Simulation summary

| formula | system | theory | remark | E_rel of the parent crystal (reference: bulk monoclinic P21/c) [meV per cation] |
|---|---|---|---|---|
| a free-standing (100) film of 8 cation layers cut from cubic (Fm-3m) ZrO2 | bare, held to its symmetry | LDA on r2SCAN+rVV10 geometries | not checked against measurements | 94.9 |